Computed values

[DFT-PBEsol] orthorhombic PtSi (001) surface, d_slab = 5.9 Å: surface energy = 1.70 J/m2
[PET-MAD-S 1.6 (machine-learned potential)] rhombohedral RhPt (11-20) surface (space group No. 166), d_slab = 8.3 Å: surface energy = 2.35 J/m2